Calculated properties

Calculations on CuRbSe (space group P6<sub>3</sub>/mmc, no. 194) with GGA-PBEsol yield a calculated density of 4.963 g cm⁻³, an average nearest-neighbor distance ⟨d<sub>NN</sub>⟩ of 2.765 angstrom, a cell parameter a of 4.146 angstrom, a unit cell dimension c of 10.25 angstrom and a mean Rb-site bond distance (CN = 12) of 3.506 angstrom.

With r2SCAN meta-GGA, we obtain for CoGe<sub>4</sub>Ir<sub>2</sub> (space group C2/m, no. 12) a calculated density of 11.46 g cm⁻³, an average nearest-neighbor distance ⟨d<sub>NN</sub>⟩ of 2.431 angstrom, a cell parameter a of 12.41 angstrom, a b of 3.006 angstrom, a unit cell dimension c of 6.292 angstrom and a conventional unit cell angle β of 115.0 degrees.

Calculations on Fe7Co (space group I4/mmm) with GGA-PBEsol yield a calculated density of 8.542 g cm⁻³, an average nearest-neighbor distance ⟨d<sub>NN</sub>⟩ of 2.420 angstrom, a cell parameter a of 3.953 angstrom, a unit cell dimension c of 11.19 angstrom and a mean Co-site bond distance (CN = 8) of 2.420 angstrom.

Calculations on Ag<sub>2</sub>Al<sub>2</sub>Sr (space group P4/nmm, no. 129) with r2SCAN meta-GGA yield a calculated density of 5.398 g cm⁻³, an average nearest-neighbor distance ⟨d<sub>NN</sub>⟩ of 2.800 angstrom, a cell parameter a of 4.448 angstrom, a unit cell dimension c of 11.11 angstrom and an Al-site bond distance averaged over the first neighbor shell of 2.654 angstrom.